First-principles data

compound & case & functional & remark & core-level C 1s binding-energy shift (relative to C bonded to 3 H and Si in gaseous Sb(SiMe3)3) [eV] \\
\hline
(101)-oriented α-cristobalite SiO$_2$ with a single-silanol surface concentration of 4.9 × 10¹⁴ cm⁻² & C atom (in C6H18ClGaSbSi2; bonded to 3 H and Si; one of 6 alike) of the adsorbed product of the step O-GaCl2* + Sb(SiMe3)3 → O-GaCl(Sb(SiMe3)2)* + SiMe3Cl (earlier: GaCl3 monomer binds at O-H and loses Cl as HCl), coverage 0.61 per nm² & PBEsol ΔSCF on r2SCAN+rVV10 geometries & not checked against measurements; the product may have lower forms; less sure, as electrons probably drifted into a level that the hole pulls down & 0.09 \\